First-principles data

Calculations on O vacancy in the vicinity of the a-InGa3Zn2O8/a-Al2O3 interface (2.8 Å into the amorphous InGa3Zn2O8 from interface 2, at a site bonded to 3 Ga + 1 Zn) with HISS (remark: one site in one model; a metastable level in HSE06; the glass itself may hold the carrier; the same calculation in HSE06 missed its lab check) yield a transition level above valence band of amorphous InGa3Zn2O8 (+1/0) of 2.97 eV.